First-principles data

A15 Mo$_{3}$Ge; r2SCAN with the coupling to phonons; Sommerfeld coefficient γ in r2SCAN 6.63 mJ/(mol K²)
ZrTaN in P4/nmm, tetragonal; r2SCAN with the coupling to phonons; Sommerfeld coefficient γ in r2SCAN 4.63 mJ/(mol K²)